DFT results

compound  theory  result
F-43m BN(100) on Fm-3m Ba2MgWO6(100)  r2SCAN+rVV10 with HSE06 band edges  valence band step from Ba2MgWO6 to BN 2.05 eV; conduction band step from Ba2MgWO6 to BN 3.55 eV
β-BiF3(010) deposited on cubic SnTe(100)  r2SCAN+rVV10  W_sep 0.32 J/m²; shortest nearest-neighbor distance across the interface 2.85 Å; dipole potential step across the interface -0.01 eV
cubic Rb2Se(110)/orthorhombic Ag2O3(110) interface  r2SCAN+rVV10 with HSE06 band edges  valence band step from Ag2O3 to Rb2Se 0.35 eV; conduction band step from Ag2O3 to Rb2Se 1.28 eV
cubic Fe4N(110) deposited on orthorhombic perovskite YScO3(100)  r2SCAN+rVV10  shortest nearest-neighbor distance across the interface 1.91 Å; dipole potential step across the interface 0.22 eV
NaCl-type HoAs(100) deposited on cubic InP(100)  r2SCAN+rVV10  shortest nearest-neighbor distance across the interface 2.90 Å; dipole potential step across the interface -0.51 eV
ErH2 in contact with Cd2SeTe(001)  r2SCAN meta-GGA  interfacial energy per unit area (γ_int) -0.75 J/m²
LaPt5 in contact with CdTe(001)  r2SCAN meta-GGA  interfacial energy per unit area (γ_int) 0.23 J/m²
MoAl5 on BeTe(001)  r2SCAN meta-GGA  interfacial energy per unit area (γ_int) 1.26 J/m²
PtAl2 in contact with InGaP2(110)  r2SCAN meta-GGA  interfacial energy per unit area (γ_int) 0.87 J/m²
1L-WSe2 supported on Co(10-10)  r2SCAN+rVV10  energy per unit area to separate the interface into unrelaxed slabs 0.934 J/m²; monolayer–substrate separation 2.318 Å; work function Φ of the contact 4.857 eV; sheet-induced vacuum level shift -0.671 eV
cubic ZnS(110)/tetragonal CuAlS2(110) interface  r2SCAN+rVV10 with dielectric-dependent hybrid r2SCAN band edges  valence band step from CuAlS2 to ZnS -0.87 eV
trigonal IrGe4(10-10) deposited on hexagonal NdGa2(10-11)  r2SCAN+rVV10  W_sep 2.01 J/m²; shortest nearest-neighbor distance across the interface 2.52 Å; contact potential Vc 0.73 eV